{"formula": "rutile SnO2", "sg": "P42/mnm", "case": "Ga on Sn's site next to Ta on Sn's site, charge +1, spin 1/2, about Cs symmetry, nucleus: Sn with 6 O at 2.06 to 2.07 Å, 4.66 Å from the atom with the most spin", "xc": "HSE06", "remark": "the isotropic part lacks core polarization", "isotropic ¹¹⁹Sn hyperfine coupling a [MHz]": 13.5, "axial ¹¹⁹Sn hyperfine coupling b (A∥ = a + 2b) [MHz]": 0.38}